Relaxed structures from a DFT study of the reaction Cl* + H* → HCl(g) (recombinative desorption) at the two atoms of the upper terrace's last dimer (Ge-Cl and Ge-H) on otherwise clean Si(001)-2×1 with rebonded SB steps

They can include metastable forms and reference structures, such as a clean host or a free molecule. Learned potentials proposed many of the starting structures, and made any amorphous part.

A slab (ClGe2H65Si202), relaxed in r2SCAN+rVV10 with the first 128 atoms held:
270
Lattice="15.3748 0 0 0 30.7495 0 0 0 22.5" pbc="T T F"
H 1.922 0.789 6
H 5.766 0.789 6
H 9.609 0.789 6
H 13.453 0.789 6
H 1.922 3.055 6
H 5.766 3.055 6
H 9.609 3.055 6
H 13.453 3.055 6
H 1.922 4.633 6
H 5.766 4.633 6
H 9.609 4.633 6
H 13.453 4.633 6
H 1.922 6.899 6
H 5.766 6.899 6
H 9.609 6.899 6
H 13.453 6.899 6
H 1.922 8.476 6
H 5.766 8.476 6
H 9.609 8.476 6
H 13.453 8.476 6
H 1.922 10.742 6
H 5.766 10.742 6
H 9.609 10.742 6
H 13.453 10.742 6
H 1.922 12.32 6
H 5.766 12.32 6
H 9.609 12.32 6
H 13.453 12.32 6
H 1.922 14.586 6
H 5.766 14.586 6
H 9.609 14.586 6
H 13.453 14.586 6
H 1.922 16.164 6
H 5.766 16.164 6
H 9.609 16.164 6
H 13.453 16.164 6
H 1.922 18.43 6
H 5.766 18.43 6
H 9.609 18.43 6
H 13.453 18.43 6
H 1.922 20.007 6
H 5.766 20.007 6
H 9.609 20.007 6
H 13.453 20.007 6
H 1.922 22.273 6
H 5.766 22.273 6
H 9.609 22.273 6
H 13.453 22.273 6
H 1.922 23.851 6
H 5.766 23.851 6
H 9.609 23.851 6
H 13.453 23.851 6
H 1.922 26.117 6
H 5.766 26.117 6
H 9.609 26.117 6
H 13.453 26.117 6
H 1.922 27.695 6
H 5.766 27.695 6
H 9.609 27.695 6
H 13.453 27.695 6
H 1.922 29.961 6
H 5.766 29.961 6
H 9.609 29.961 6
H 13.453 29.961 6
Si 1.922 1.922 6.968
Si 5.766 1.922 6.968
Si 9.609 1.922 6.968
Si 13.453 1.922 6.968
Si 1.922 5.766 6.968
Si 5.766 5.766 6.968
Si 9.609 5.766 6.968
Si 13.453 5.766 6.968
Si 1.922 9.609 6.968
Si 5.766 9.609 6.968
Si 9.609 9.609 6.968
Si 13.453 9.609 6.968
Si 1.922 13.453 6.968
Si 5.766 13.453 6.968
Si 9.609 13.453 6.968
Si 13.453 13.453 6.968
Si 1.922 17.297 6.968
Si 5.766 17.297 6.968
Si 9.609 17.297 6.968
Si 13.453 17.297 6.968
Si 1.922 21.14 6.968
Si 5.766 21.14 6.968
Si 9.609 21.14 6.968
Si 13.453 21.14 6.968
Si 1.922 24.984 6.968
Si 5.766 24.984 6.968
Si 9.609 24.984 6.968
Si 13.453 24.984 6.968
Si 1.922 28.828 6.968
Si 5.766 28.828 6.968
Si 9.609 28.828 6.968
Si 13.453 28.828 6.968
Si 0 1.922 8.327
Si 3.844 1.922 8.327
Si 7.687 1.922 8.327
Si 11.531 1.922 8.327
Si 0 5.766 8.327
Si 3.844 5.766 8.327
Si 7.687 5.766 8.327
Si 11.531 5.766 8.327
Si 0 9.609 8.327
Si 3.844 9.609 8.327
Si 7.687 9.609 8.327
Si 11.531 9.609 8.327
Si 0 13.453 8.327
Si 3.844 13.453 8.327
Si 7.687 13.453 8.327
Si 11.531 13.453 8.327
Si 0 17.297 8.327
Si 3.844 17.297 8.327
Si 7.687 17.297 8.327
Si 11.531 17.297 8.327
Si 0 21.14 8.327
Si 3.844 21.14 8.327
Si 7.687 21.14 8.327
Si 11.531 21.14 8.327
Si 0 24.984 8.327
Si 3.844 24.984 8.327
Si 7.687 24.984 8.327
Si 11.531 24.984 8.327
Si 0 28.828 8.327
Si 3.844 28.828 8.327
Si 7.687 28.828 8.327
Si 11.531 28.828 8.327
Si 3.845 3.834 9.616
Si 11.532 3.834 9.616
Si 0.002 3.854 9.615
Si 7.689 3.853 9.615
Si 3.84 11.529 9.616
Si 7.655 11.516 9.629
Si 11.535 11.527 9.613
Si 15.336 11.514 9.617
Si 3.83 26.907 9.618
Si 7.639 26.922 9.618
Si 11.517 26.907 9.618
Si 15.326 26.923 9.619
Si 3.876 15.377 9.672
Si 7.67 15.38 9.668
Si 11.562 15.374 9.671
Si 15.367 15.377 9.673
Si 3.874 19.219 9.709
Si 7.656 19.217 9.719
Si 11.558 19.217 9.713
Si 15.347 19.22 9.715
Si 3.881 23.062 9.672
Si 7.682 23.06 9.675
Si 11.571 23.064 9.668
Si 15.37 23.061 9.673
Si 0.005 7.708 9.781
Si 3.848 7.705 9.798
Si 7.686 7.707 9.78
Si 11.532 7.704 9.795
Si 0.004 30.736 9.793
Si 3.846 30.724 9.783
Si 7.691 30.736 9.792
Si 11.534 30.724 9.783
Si 1.923 3.844 10.939
Si 5.767 3.844 10.939
Si 9.61 3.84 10.938
Si 13.455 3.842 10.938
Si 1.897 11.491 10.883
Si 9.607 11.479 10.891
Si 1.888 26.946 10.886
Si 9.574 26.934 10.887
Si 5.733 11.566 10.976
Si 13.426 11.567 10.97
Si 1.936 15.359 10.966
Si 9.614 15.358 10.954
Si 1.927 19.219 11.012
Si 9.611 19.2 11.022
Si 1.941 23.08 10.965
Si 9.633 23.07 10.96
Si 5.727 26.866 10.97
Si 13.414 26.867 10.972
Si 5.779 15.418 11.079
Si 13.468 15.41 11.075
Si 5.786 23.026 11.081
Si 13.474 23.031 11.077
Si 1.922 7.736 11.229
Si 9.602 7.728 11.223
Si 13.463 7.743 11.224
Si 5.775 7.755 11.234
Si 5.758 19.22 11.185
Si 13.45 19.226 11.18
Si 1.933 30.703 11.228
Si 5.763 30.687 11.226
Si 9.62 30.699 11.227
Si 13.451 30.687 11.227
Si 1.919 13.386 12.2
Si 9.593 13.383 12.172
Si 9.604 25.038 12.206
Si 1.917 25.051 12.203
Si 5.802 13.458 12.347
Si 9.616 17.248 12.325
Si 1.941 17.269 12.318
Si 1.943 21.17 12.315
Si 9.631 21.161 12.313
Si 13.487 13.453 12.352
Si 5.794 24.984 12.357
Si 13.483 24.986 12.36
Si 2.032 2.01 12.457
Si 5.665 2.002 12.454
Si 9.718 2.006 12.457
Si 13.353 2.002 12.454
Si 1.815 5.678 12.457
Si 5.876 5.685 12.456
Si 9.5 5.674 12.457
Si 13.563 5.681 12.455
Si 1.84 9.797 12.533
Si 9.495 9.776 12.535
Si 13.568 9.8 12.55
Si 13.458 17.262 12.547
Si 1.844 28.645 12.537
Si 9.531 28.639 12.538
Si 5.879 9.815 12.57
Si 5.756 17.263 12.565
Si 5.756 21.181 12.562
Si 13.446 21.189 12.558
Si 5.868 28.626 12.552
Si 13.557 28.627 12.554
Si 0.003 2.901 13.192
Si 7.69 2.899 13.192
Si 3.847 4.789 13.188
Si 11.534 4.787 13.187
Si 3.852 10.702 13.345
Si 11.519 10.656 13.302
Si 3.849 27.732 13.347
Si 11.537 27.732 13.347
Si 11.486 13.117 13.533
Si 0.044 12.936 13.61
Si 7.752 12.988 13.574
Si 3.813 13.159 13.562
Si 3.805 25.279 13.573
Si 11.492 25.279 13.573
Si 0.041 25.508 13.615
Si 7.728 25.489 13.616
Si 0.102 17.13 13.804
Si 3.739 17.104 13.841
Si 11.443 17.133 13.819
Si 7.787 17.163 13.811
Si 0.102 21.317 13.799
Si 3.738 21.339 13.839
Si 7.795 21.276 13.792
Si 11.43 21.395 13.834
Si 3.85 2.56 13.901
Si 11.537 2.559 13.9
Si 0.001 5.13 13.908
Si 7.687 5.127 13.908
Si 0.032 10.447 13.988
Si 7.713 10.486 14.002
Si 0.031 27.997 13.985
Si 7.717 27.985 13.98
Si 0.969 14.949 14.406
Si 0.974 23.497 14.406
Si 8.642 23.474 14.419
Si 0.926 19.225 14.554
Si 10.725 19.254 14.634
Si 3.148 19.222 14.8
Si 8.498 19.221 14.761
Ge 8.343 14.984 14.903
Si 3.192 15.02 15.011
Ge 10.86 15.01 14.985
Si 3.196 23.419 15.03
Si 10.869 23.44 15.051
H 11.355 15.001 16.438
Cl 7.598 15.033 16.961

A slab (ClGe2H65Si202), relaxed in r2SCAN+rVV10 with the first 128 atoms held:
270
Lattice="15.3748 0 0 0 30.7495 0 0 0 25" pbc="T T F"
H 1.922 0.789 6
H 5.766 0.789 6
H 9.609 0.789 6
H 13.453 0.789 6
H 1.922 3.055 6
H 5.766 3.055 6
H 9.609 3.055 6
H 13.453 3.055 6
H 1.922 4.633 6
H 5.766 4.633 6
H 9.609 4.633 6
H 13.453 4.633 6
H 1.922 6.899 6
H 5.766 6.899 6
H 9.609 6.899 6
H 13.453 6.899 6
H 1.922 8.476 6
H 5.766 8.476 6
H 9.609 8.476 6
H 13.453 8.476 6
H 1.922 10.742 6
H 5.766 10.742 6
H 9.609 10.742 6
H 13.453 10.742 6
H 1.922 12.32 6
H 5.766 12.32 6
H 9.609 12.32 6
H 13.453 12.32 6
H 1.922 14.586 6
H 5.766 14.586 6
H 9.609 14.586 6
H 13.453 14.586 6
H 1.922 16.164 6
H 5.766 16.164 6
H 9.609 16.164 6
H 13.453 16.164 6
H 1.922 18.43 6
H 5.766 18.43 6
H 9.609 18.43 6
H 13.453 18.43 6
H 1.922 20.007 6
H 5.766 20.007 6
H 9.609 20.007 6
H 13.453 20.007 6
H 1.922 22.273 6
H 5.766 22.273 6
H 9.609 22.273 6
H 13.453 22.273 6
H 1.922 23.851 6
H 5.766 23.851 6
H 9.609 23.851 6
H 13.453 23.851 6
H 1.922 26.117 6
H 5.766 26.117 6
H 9.609 26.117 6
H 13.453 26.117 6
H 1.922 27.695 6
H 5.766 27.695 6
H 9.609 27.695 6
H 13.453 27.695 6
H 1.922 29.961 6
H 5.766 29.961 6
H 9.609 29.961 6
H 13.453 29.961 6
Si 1.922 1.922 6.968
Si 5.766 1.922 6.968
Si 9.609 1.922 6.968
Si 13.453 1.922 6.968
Si 1.922 5.766 6.968
Si 5.766 5.766 6.968
Si 9.609 5.766 6.968
Si 13.453 5.766 6.968
Si 1.922 9.609 6.968
Si 5.766 9.609 6.968
Si 9.609 9.609 6.968
Si 13.453 9.609 6.968
Si 1.922 13.453 6.968
Si 5.766 13.453 6.968
Si 9.609 13.453 6.968
Si 13.453 13.453 6.968
Si 1.922 17.297 6.968
Si 5.766 17.297 6.968
Si 9.609 17.297 6.968
Si 13.453 17.297 6.968
Si 1.922 21.14 6.968
Si 5.766 21.14 6.968
Si 9.609 21.14 6.968
Si 13.453 21.14 6.968
Si 1.922 24.984 6.968
Si 5.766 24.984 6.968
Si 9.609 24.984 6.968
Si 13.453 24.984 6.968
Si 1.922 28.828 6.968
Si 5.766 28.828 6.968
Si 9.609 28.828 6.968
Si 13.453 28.828 6.968
Si 0 1.922 8.327
Si 3.844 1.922 8.327
Si 7.687 1.922 8.327
Si 11.531 1.922 8.327
Si 0 5.766 8.327
Si 3.844 5.766 8.327
Si 7.687 5.766 8.327
Si 11.531 5.766 8.327
Si 0 9.609 8.327
Si 3.844 9.609 8.327
Si 7.687 9.609 8.327
Si 11.531 9.609 8.327
Si 0 13.453 8.327
Si 3.844 13.453 8.327
Si 7.687 13.453 8.327
Si 11.531 13.453 8.327
Si 0 17.297 8.327
Si 3.844 17.297 8.327
Si 7.687 17.297 8.327
Si 11.531 17.297 8.327
Si 0 21.14 8.327
Si 3.844 21.14 8.327
Si 7.687 21.14 8.327
Si 11.531 21.14 8.327
Si 0 24.984 8.327
Si 3.844 24.984 8.327
Si 7.687 24.984 8.327
Si 11.531 24.984 8.327
Si 0 28.828 8.327
Si 3.844 28.828 8.327
Si 7.687 28.828 8.327
Si 11.531 28.828 8.327
Si 0 3.834 9.616
Si 7.687 3.834 9.616
Si 3.842 3.854 9.614
Si 11.531 3.854 9.615
Si 0.001 11.529 9.617
Si 3.879 11.514 9.616
Si 7.68 11.526 9.613
Si 11.56 11.516 9.63
Si 0.013 26.907 9.617
Si 3.892 26.923 9.619
Si 7.702 26.907 9.618
Si 11.578 26.923 9.618
Si 3.856 15.377 9.674
Si 7.661 15.375 9.673
Si 11.551 15.379 9.667
Si 15.346 15.377 9.67
Si 3.87 19.221 9.713
Si 7.661 19.216 9.714
Si 11.561 19.217 9.718
Si 15.342 19.218 9.711
Si 3.851 23.061 9.674
Si 7.651 23.064 9.669
Si 11.537 23.06 9.674
Si 15.338 23.063 9.672
Si 3.838 7.708 9.779
Si 7.687 7.704 9.796
Si 11.534 7.707 9.779
Si 15.37 7.706 9.798
Si 3.84 30.737 9.793
Si 7.685 30.724 9.783
Si 11.528 30.736 9.792
Si 15.372 30.724 9.783
Si 1.921 3.845 10.939
Si 5.764 3.842 10.937
Si 9.609 3.839 10.939
Si 13.452 3.843 10.939
Si 1.944 11.49 10.882
Si 9.605 11.477 10.891
Si 1.955 26.948 10.887
Si 9.644 26.938 10.888
Si 5.788 11.566 10.969
Si 13.482 11.567 10.977
Si 1.91 15.358 10.965
Si 9.61 15.357 10.956
Si 1.915 19.219 11.012
Si 9.609 19.2 11.024
Si 1.904 23.081 10.964
Si 9.589 23.072 10.962
Si 5.804 26.869 10.971
Si 13.491 26.866 10.97
Si 5.755 15.409 11.077
Si 13.443 15.417 11.077
Si 5.748 23.03 11.078
Si 13.433 23.027 11.08
Si 1.922 7.736 11.229
Si 5.755 7.74 11.222
Si 9.62 7.725 11.222
Si 13.443 7.755 11.236
Si 5.765 19.227 11.177
Si 13.456 19.218 11.188
Si 1.91 30.703 11.227
Si 5.767 30.688 11.226
Si 9.599 30.699 11.227
Si 13.455 30.688 11.226
Si 1.927 13.386 12.199
Si 9.627 13.382 12.172
Si 9.613 25.042 12.205
Si 1.927 25.051 12.203
Si 13.413 13.458 12.346
Si 9.61 17.247 12.327
Si 1.904 17.268 12.317
Si 1.9 21.171 12.313
Si 9.588 21.163 12.316
Si 5.729 13.451 12.354
Si 5.734 24.987 12.358
Si 13.423 24.985 12.358
Si 1.812 2.011 12.457
Si 5.865 2.002 12.453
Si 9.501 2.006 12.458
Si 13.554 2.002 12.455
Si 2.03 5.678 12.458
Si 5.654 5.68 12.455
Si 9.718 5.672 12.457
Si 13.344 5.685 12.455
Si 2.006 9.797 12.533
Si 5.647 9.796 12.545
Si 9.732 9.772 12.533
Si 5.758 17.265 12.544
Si 1.999 28.646 12.538
Si 9.686 28.642 12.538
Si 13.34 9.816 12.574
Si 13.459 17.257 12.568
Si 5.774 21.187 12.559
Si 13.463 21.183 12.56
Si 5.661 28.628 12.553
Si 13.347 28.626 12.552
Si 3.84 2.902 13.191
Si 11.529 2.897 13.195
Si 7.685 4.784 13.184
Si 15.372 4.789 13.187
Si 7.702 10.637 13.289
Si 15.368 10.704 13.34
Si 15.368 27.731 13.343
Si 7.68 27.738 13.352
Si 7.729 13.084 13.526
Si 3.799 12.936 13.614
Si 11.462 13.014 13.584
Si 0.031 13.162 13.558
Si 0.038 25.277 13.572
Si 7.724 25.284 13.57
Si 3.803 25.51 13.615
Si 11.489 25.498 13.614
Si 0.105 17.102 13.837
Si 3.742 17.127 13.806
Si 11.437 17.111 13.828
Si 7.778 17.176 13.805
Si 0.106 21.339 13.838
Si 3.742 21.319 13.797
Si 11.429 21.294 13.795
Si 7.791 21.375 13.836
Si 7.681 2.557 13.9
Si 15.369 2.561 13.902
Si 3.843 5.13 13.909
Si 11.532 5.126 13.906
Si 3.812 10.445 13.99
Si 11.507 10.502 14.001
Si 3.812 28 13.987
Si 11.501 27.991 13.983
Si 2.875 14.946 14.416
Si 2.872 23.5 14.408
Si 10.567 23.484 14.412
Si 2.911 19.224 14.546
Si 10.665 19.207 14.636
Si 8.437 19.256 14.744
Si 0.689 19.221 14.801
Ge 8.388 15.018 14.934
Si 0.649 15.02 15.015
Ge 10.905 14.971 14.965
Si 0.647 23.419 15.033
Si 8.343 23.434 15.031
H 11.346 15.01 16.435
Cl 7.589 15.027 16.97

A slab (Ge2H64Si202), relaxed in r2SCAN+rVV10 with the first 128 atoms held:
268
Lattice="15.3748 0 0 0 30.7495 0 0 0 25" pbc="T T F"
H 1.922 0.789 6
H 5.766 0.789 6
H 9.609 0.789 6
H 13.453 0.789 6
H 1.922 3.055 6
H 5.766 3.055 6
H 9.609 3.055 6
H 13.453 3.055 6
H 1.922 4.633 6
H 5.766 4.633 6
H 9.609 4.633 6
H 13.453 4.633 6
H 1.922 6.899 6
H 5.766 6.899 6
H 9.609 6.899 6
H 13.453 6.899 6
H 1.922 8.476 6
H 5.766 8.476 6
H 9.609 8.476 6
H 13.453 8.476 6
H 1.922 10.742 6
H 5.766 10.742 6
H 9.609 10.742 6
H 13.453 10.742 6
H 1.922 12.32 6
H 5.766 12.32 6
H 9.609 12.32 6
H 13.453 12.32 6
H 1.922 14.586 6
H 5.766 14.586 6
H 9.609 14.586 6
H 13.453 14.586 6
H 1.922 16.164 6
H 5.766 16.164 6
H 9.609 16.164 6
H 13.453 16.164 6
H 1.922 18.43 6
H 5.766 18.43 6
H 9.609 18.43 6
H 13.453 18.43 6
H 1.922 20.007 6
H 5.766 20.007 6
H 9.609 20.007 6
H 13.453 20.007 6
H 1.922 22.273 6
H 5.766 22.273 6
H 9.609 22.273 6
H 13.453 22.273 6
H 1.922 23.851 6
H 5.766 23.851 6
H 9.609 23.851 6
H 13.453 23.851 6
H 1.922 26.117 6
H 5.766 26.117 6
H 9.609 26.117 6
H 13.453 26.117 6
H 1.922 27.695 6
H 5.766 27.695 6
H 9.609 27.695 6
H 13.453 27.695 6
H 1.922 29.961 6
H 5.766 29.961 6
H 9.609 29.961 6
H 13.453 29.961 6
Si 1.922 1.922 6.968
Si 5.766 1.922 6.968
Si 9.609 1.922 6.968
Si 13.453 1.922 6.968
Si 1.922 5.766 6.968
Si 5.766 5.766 6.968
Si 9.609 5.766 6.968
Si 13.453 5.766 6.968
Si 1.922 9.609 6.968
Si 5.766 9.609 6.968
Si 9.609 9.609 6.968
Si 13.453 9.609 6.968
Si 1.922 13.453 6.968
Si 5.766 13.453 6.968
Si 9.609 13.453 6.968
Si 13.453 13.453 6.968
Si 1.922 17.297 6.968
Si 5.766 17.297 6.968
Si 9.609 17.297 6.968
Si 13.453 17.297 6.968
Si 1.922 21.14 6.968
Si 5.766 21.14 6.968
Si 9.609 21.14 6.968
Si 13.453 21.14 6.968
Si 1.922 24.984 6.968
Si 5.766 24.984 6.968
Si 9.609 24.984 6.968
Si 13.453 24.984 6.968
Si 1.922 28.828 6.968
Si 5.766 28.828 6.968
Si 9.609 28.828 6.968
Si 13.453 28.828 6.968
Si 0 1.922 8.327
Si 3.844 1.922 8.327
Si 7.687 1.922 8.327
Si 11.531 1.922 8.327
Si 0 5.766 8.327
Si 3.844 5.766 8.327
Si 7.687 5.766 8.327
Si 11.531 5.766 8.327
Si 0 9.609 8.327
Si 3.844 9.609 8.327
Si 7.687 9.609 8.327
Si 11.531 9.609 8.327
Si 0 13.453 8.327
Si 3.844 13.453 8.327
Si 7.687 13.453 8.327
Si 11.531 13.453 8.327
Si 0 17.297 8.327
Si 3.844 17.297 8.327
Si 7.687 17.297 8.327
Si 11.531 17.297 8.327
Si 0 21.14 8.327
Si 3.844 21.14 8.327
Si 7.687 21.14 8.327
Si 11.531 21.14 8.327
Si 0 24.984 8.327
Si 3.844 24.984 8.327
Si 7.687 24.984 8.327
Si 11.531 24.984 8.327
Si 0 28.828 8.327
Si 3.844 28.828 8.327
Si 7.687 28.828 8.327
Si 11.531 28.828 8.327
Si 0 3.834 9.615
Si 7.687 3.834 9.617
Si 3.842 3.854 9.615
Si 11.532 3.853 9.615
Si 3.862 11.515 9.61
Si 7.663 11.526 9.611
Si 11.538 11.52 9.643
Si 15.361 11.528 9.616
Si 0.013 26.908 9.618
Si 3.89 26.923 9.618
Si 7.701 26.907 9.618
Si 11.578 26.923 9.619
Si 3.863 15.375 9.675
Si 7.674 15.373 9.683
Si 11.56 15.378 9.668
Si 15.35 15.376 9.669
Si 3.868 19.221 9.711
Si 7.659 19.217 9.712
Si 11.563 19.218 9.717
Si 15.341 19.217 9.711
Si 3.853 23.06 9.674
Si 7.652 23.063 9.671
Si 11.54 23.06 9.673
Si 15.341 23.063 9.67
Si 3.836 7.706 9.776
Si 7.69 7.704 9.794
Si 11.541 7.706 9.776
Si 15.373 7.705 9.798
Si 3.84 30.737 9.792
Si 7.685 30.724 9.783
Si 11.528 30.737 9.792
Si 15.373 30.724 9.782
Si 1.921 3.843 10.939
Si 5.763 3.841 10.938
Si 9.611 3.841 10.938
Si 13.453 3.843 10.939
Si 1.93 11.488 10.878
Si 9.568 11.489 10.913
Si 1.954 26.946 10.886
Si 9.642 26.943 10.889
Si 5.767 11.564 10.955
Si 13.469 11.569 10.98
Si 1.915 15.358 10.962
Si 9.629 15.363 10.972
Si 1.916 19.218 11.011
Si 9.608 19.21 11.018
Si 1.906 23.08 10.963
Si 9.591 23.076 10.962
Si 5.803 26.866 10.969
Si 13.49 26.868 10.97
Si 5.763 15.403 11.082
Si 13.452 15.417 11.078
Si 5.749 23.027 11.081
Si 13.437 23.026 11.077
Si 1.924 7.735 11.23
Si 5.754 7.735 11.213
Si 9.629 7.721 11.216
Si 13.447 7.753 11.237
Si 5.761 19.227 11.172
Si 13.456 19.212 11.19
Si 1.911 30.702 11.227
Si 5.768 30.687 11.225
Si 9.6 30.701 11.227
Si 13.456 30.687 11.225
Si 1.921 13.385 12.193
Si 9.646 13.4 12.219
Si 9.617 25.044 12.203
Si 1.925 25.05 12.203
Si 13.41 13.459 12.349
Si 1.903 17.266 12.316
Si 9.637 17.266 12.335
Si 1.901 21.171 12.311
Si 9.593 21.168 12.313
Si 5.719 13.439 12.355
Si 5.732 24.986 12.358
Si 13.424 24.985 12.354
Si 1.812 2.009 12.457
Si 5.864 2.001 12.454
Si 9.504 2.008 12.456
Si 13.556 2.001 12.453
Si 2.03 5.677 12.458
Si 5.656 5.681 12.453
Si 9.724 5.673 12.457
Si 13.347 5.683 12.456
Si 2.013 9.795 12.531
Si 5.649 9.794 12.518
Si 9.751 9.761 12.535
Si 5.755 17.266 12.538
Si 1.998 28.645 12.536
Si 5.661 28.627 12.549
Si 9.69 28.645 12.538
Si 13.366 9.815 12.572
Si 13.45 17.253 12.574
Si 5.773 21.181 12.56
Si 13.467 21.181 12.553
Si 13.35 28.628 12.552
Si 3.84 2.9 13.193
Si 11.532 2.897 13.193
Si -0.001 4.783 13.188
Si 7.687 4.794 13.185
Si 7.718 10.581 13.287
Si 7.683 27.738 13.342
Si 15.369 27.733 13.348
Si 0.009 10.707 13.353
Si 3.788 12.926 13.608
Si 7.696 13.006 13.552
Si 11.482 13.058 13.627
Si 0.029 13.165 13.556
Si 0.036 25.279 13.572
Si 7.724 25.283 13.566
Si 3.8 25.507 13.613
Si 11.492 25.494 13.613
Si 0.103 17.098 13.834
Si 3.742 17.128 13.805
Si 7.78 17.221 13.783
Si 0.106 21.339 13.835
Si 3.741 21.316 13.798
Si 7.794 21.345 13.835
Si 11.437 21.283 13.79
Si 7.683 2.566 13.892
Si 15.37 2.555 13.905
Si 3.845 5.128 13.906
Si 11.536 5.125 13.907
Si 11.53 10.547 13.947
Si 11.448 17.023 13.863
Si 3.825 10.435 13.98
Si 3.814 27.996 13.979
Si 11.504 27.991 13.983
Si 2.874 14.945 14.407
Si 2.867 23.496 14.403
Si 10.578 23.471 14.403
Si 2.911 19.223 14.547
Si 10.657 19.158 14.536
Ge 8.666 14.992 14.589
Si 0.689 19.218 14.797
Si 8.431 19.253 14.812
Si 0.653 15.019 15.012
Si 0.646 23.418 15.029
Si 8.352 23.418 14.997
Ge 11.054 14.945 15.277
